Simulation summary

Crystal & System & Functional & Remark & d(O–Ru) [Å] & Perpendicular height above the outermost heavy atom of the adsorbate-free substrate [Å] \\
\hline
Mo(110)-(2×1) with 0.5 ML of O in threefold hollow sites & O atom (in O4Ru; bonded to Ru) of reacted RuO4 (split into O3Ru (on Mo) and O (on Mo)), coverage = 0.89/nm2 & r²SCAN+rVV10 & other products may be lower & 1.65 & 2.6 \\